| formula | symmetry | method | result |
|---|---|---|---|
| Ag$_2$SbTe$_2$ | P$\bar{1}$ | r²SCAN+rVV10 | 4d-projected electron count per Ag site in the occupied bands 9.9; Ag 4d-band center vs. E$_F$ (occupied states) -4.61 eV; 5s-projected electron count per Sb site in the occupied bands 1.8; Sb 5s-band center vs. E$_F$ (occupied states) -9.28 eV; 5p-projected electron count per Sb site in the occupied bands 3.0; Sb 5p-band center vs. E$_F$ (occupied states) -3.41 eV |
| GdMoO$_4$Br | P$\bar{1}$ | DFT (r2SCAN) | modulus of elasticity in shear 20.9 GPa; E-modulus 55.7 GPa; Poisson's ratio ν 0.33; crystallographic density D$_x$ 5.21 g/cm³; B 53.0 GPa; elastic anisotropy (universal index) 4.2 |
| C9H8N12O8 | P-1 | r²SCAN+rVV10 | V/N 10.1 Å^3/atom |
| AgC$_3$O$_4$N | Pbca | DFT (r2SCAN) | stiffness matrix element C$_{11}$ 29.9 GPa; stiffness matrix element C$_{12}$ 32.1 GPa; stiffness matrix element C$_{13}$ 30.4 GPa; stiffness matrix element C$_{22}$ 117 GPa; stiffness matrix element C$_{23}$ 40.5 GPa; stiffness matrix element C$_{33}$ 54.4 GPa |
| Mg$_2$TeSe | R3m | GW (G0W0 from r²SCAN) | calculated energy gap 3.54 eV |
| Rh-Sn compound Rh$_3$Sn | I4/mmm | r²SCAN + spin-orbit coupling | MCA constant -0.76 MJ/m³; magnetic anisotropy ΔE -0.096 meV per magnetic atom; spin-only magnetisation 0.16 T |
| C13H9NO6 | P-1 | r²SCAN+rVV10 | energy above the convex hull 345 meV atom⁻¹; E$_{coh}$ per atom 5.22 eV atom⁻¹; crystallographic density D$_x$ 1.66 g/cm³ |
| CsCdMnCl6 | C2 | r²SCAN+U+rVV10 | electron effective mass m$_e$* along the b direction 5.9 mₑ; effective mass of electrons in the [101] direction 6.1 mₑ; m$_e$* (8° from [10$\bar{1}$]) 45 mₑ |
| Ir-Ga compound Ir$_3$Ga | I4/mmm | DFT (r2SCAN) | formation enthalpy -0.15 eV atom⁻¹ |
| Sc$_4$C$_2$BiSb | P$\bar{6}$m2 | DFT (r2SCAN) | bulk modulus 101 GPa |
| Ti-Ta-Rh compound Ti$_6$TaRh$_5$ | Immm | DFT (r2SCAN) | density of states at the Fermi energy 0.67 per eV per atom |
| PtTi$_3$Se$_6$ (platinum titanium selenide) | R$\bar{3}$ | DFT (r2SCAN) | plasma frequency 2.07 eV; rms Fermi velocity ⟨v_F²⟩^(1/2) 3.16 ×10⁵ m/s; electrical resistivity times electron MFP 38.6 ×10⁻¹⁶ Ω m²; minimum unscreened plasma frequency 1.95 eV; largest principal plasma frequency 2.12 eV; ρλ along the most favorable axis 37.8 ×10⁻¹⁶ Ω m² |
| La-Ni compound La$_2$Ni | C2/m | DFT (r2SCAN) | 5d-projected electron count per La site in the occupied bands 2.3; La 5d-band center vs. E$_F$ (occupied states) -1.48 eV; 4f-projected electron count per La site in the occupied bands 0.2; La 4f-band center vs. E$_F$ (occupied states) -1.31 eV; 3d-projected electron count per Ni site in the occupied bands 8.8; Ni 3d-band center vs. E$_F$ (occupied states) -1.98 eV |
| Rb2YScTe4 | P2/m | r²SCAN+rVV10 shifted to the HSE06 gap | refractive index at 589 nm normal to the ab plane 2.66; refractive index at 589 nm for light polarized along a 3.07; n$_b$(589 nm) 3.07 |
| La-Mg-Ag-In compound LaMgAg$_2$In$_2$ | P$\bar{3}$m1 | DFT (r2SCAN) | small-sphere absorption in water over the 400–700 nm range 19 μm²/μm³; small-sphere absorption in water over the 700–1350 nm range 7.5 μm²/μm³ |
| VF$_4$ (vanadium fluoride) | C2/m | r²SCAN+U+rVV10 | T$_{MF}$ 38 K; θ$_{CW}$ 38 K |
| Mn2BiTe | P-6m2 | DFT (r2SCAN) | unscreened free-carrier plasma energy ħω_p 2.50 eV; unscreened plasma energy (minimum over polarisation directions) 1.33 eV; first (lowest) plasmon energy 15.31 eV; α$_s$ (opaque sample) 50 %; fraction of daylight transmitted by a 10-nm-thick film 20 %; width of the hyperbolic frequency range 0.10 eV |
| Co-Pd-Pt compound Co$_5$PdPt$_2$ | I4/mmm | DFT (r2SCAN) | magnetic moment 1.39 μB/atom |
| Ba$_3$MnTi$_2$O$_9$ (barium manganese titanium oxide) | P$\bar{3}$m1 | r²SCAN+U | hydrostatic pressure coefficient of the energy gap 41.1 meV/GPa; calculated volumetric deformation potential of the energy gap -7.26 eV; calculated a$_V$ (lowest direct gap) -7.21 eV; normalized volume derivative of the magnetic moment, (V/M)(dM/dV) 0.72; B 177 GPa |
| CaTeO$_4$ | Pbcn | r²SCAN shifted to the HSE06 gap | refractive index at 589 nm for light polarized along a 1.79; n$_b$(589 nm) 1.85; real part of the refractive index for E ∥ c at 589 nm 1.84 |
| Zr-Ni-Cu compound Zr$_3$Ni$_2$Cu$_4$ | P$\bar{6}$2m | DFT (r2SCAN) | resistivity–mean free path product along the worst axis 23.4 ×10⁻¹⁶ Ω m² |
| FeSbTe | P2$_1$/c | DFT (r2SCAN) | 3d-projected electron count per Fe site in the occupied bands 7.1; band center ε_3d − E$_{VBM}$ of occupied Fe states -1.11 eV; 5s-projected electron count per Sb site in the occupied bands 1.7; band center ε_5s − E$_{VBM}$ of occupied Sb states -9.13 eV; 5p-projected electron count per Sb site in the occupied bands 3.3; band center ε_5p − E$_{VBM}$ of occupied Sb states -3.05 eV |
| LaIrAl$_4$Si$_2$ (lanthanum iridium aluminum silicide) | P4/mmm | DFT (r2SCAN) | lanthanum electric field gradient (V$_{zz}$) 5.76 ×10²¹ V/m²; asymmetry parameter of the electric field gradient at La 0.00; La quadrupolar coupling constant C$_Q$ (absolute value) 28.7 MHz; maximum lanthanum nuclear quadrupole resonance (NQR) frequency 6.15 MHz; aluminum electric field gradient (V$_{zz}$) 3.56 ×10²¹ V/m²; asymmetry parameter of the electric field gradient at Al 0.91 |
| C$_{19}$H$_{15}$FeNO$_3$ | P$\bar{1}$ | r²SCAN+rVV10 | calculated smallest valence-to-conduction band separation at the same k-point 1.28 eV |